Computed values

[DD-r2SCANH] CsAgC2 [P4_2/mmc]: theoretical smallest direct gap = 4.777 eV
[DFT (PBEsol)] CsNaMg2As2 [P4mm]: bulk modulus = 22 GPa
[PET-MAD-S 1.6 (machine-learned potential)] CsKAu2F8 [Imm2]: V/N = 17.3 Å3/atom
[r2SCAN meta-GGA] ScTa3Zr2 [P-62m]: formation energy = 0.25 eV per atom
[PET-OMat-S (machine-learned potential)] Ti10CdIn [C2/m]: Hill shear modulus = 35.08 GPa, modulus of elasticity (Hill average) = 93.66 GPa, largest normal-mode wavenumber at the simulation cell's Brillouin-zone center = 234.6 cm-1, alloy formation enthalpy from the Cmmm parent compounds Ti5In and Ti5Cd = -0.636 meV atom⁻¹, νH = 0.335, speed of sound (longitudinal, polycrystalline) = 5.093 km/s
[SevenNet-0 (machine-learned potential)] Nb4CuIn [I422]: bulk modulus = 169 GPa
[DFT (PBEsol)] MgNbCu4 [F-43m]: lowest zone-center optical phonon frequency (negative if imaginary) = 97.62 cm-1
[r2SCAN meta-GGA] Be3ZnSe4 [P-43m], at 10 GPa (remark: without LO-TO splitting): maximum zone-center phonon frequency (no LO-TO splitting) = 620 cm-1
[r2SCAN-L] LuInV2O8 [I-4]: V/N = 11.3 Å3/atom
[SCAN+rVV10] Pd3SeS5 [R3]: formation energy = -0.34 eV per atom
[optPBE-vdW] WMoIrPt [Pmmm]: lowest zone-center optical phonon frequency (negative if imaginary) = 81.83 cm-1
[r2SCAN meta-GGA] Mg2Cd4ZnS7 [R3m]: harmonic mean of the directional hole effective masses = 0.574 m_e
[HSE06 hybrid DFT] AuGeAs2 [C2/m], biaxially strained by +0.75% in the (010) plane: lowest zone-center optical phonon frequency (negative if imaginary) = -54.78 cm-1
[PET-OMAD-S (machine-learned potential)] ZrNbAs [I4/mmm]: lowest zone-center optical phonon frequency (negative if imaginary) = 89.86 cm-1
[PET-OMat-S (machine-learned potential)] MAX-phase Zr2InN, biaxially strained by -1.5% in the (0001) plane (remark: without LO-TO splitting): maximum zone-center phonon frequency (no LO-TO splitting) = 520 cm-1
[r2SCAN+SOC] ScAu2Cd [Fm-3m], at the lattice parameters of CeAu2Cd: density of states N(E) averaged over approximately EF ± 0.2 eV = 0.553 states/eV per atom
[DFT-LDA] CdAt2 [R-3m], at 0.5 GPa: theoretical band gap Eg = 1.11 eV
[HSE06 hybrid DFT] In5Al2As4P3 [R3m], sheared by +2.25% between the [1-100] and [0001] axes: nearest-neighbor distance averaged over all atoms = 2.512 Å, shortest P nearest-neighbour distance = 2.362 Å, maximum distance from P to its first-shell neighbors = 2.569 Å
[B1WC] InAuI2 [C2/m], +1% axial strain in the [100] direction: theoretical band gap Eg = 1.11 eV
[DFT (PBEsol)] KHCl2 [I4/mcm]: formation energy = -1.34 eV per atom
[SCAN+rVV10] MgCdZn5S7 [R3m] (remark: doubtful: it includes the strain energy of another functional's geometry): formation energy = -1.03 eV per atom
[r2SCAN+rVV10] Bi2Sb2STe5 [R3m]: harmonic mean of the directional hole effective masses = 0.301 m_e
[DFT (PBEsol)] anti-Ruddlesden-Popper Ba4Bi2O: V/N = 36.0 Å3/atom
[r2SCAN meta-GGA] SrTiNb2O8 [C2/m], on the lattice of SrGeNb2O8 (remark: without LO-TO splitting): maximum zone-center phonon frequency (no LO-TO splitting) = 917 cm-1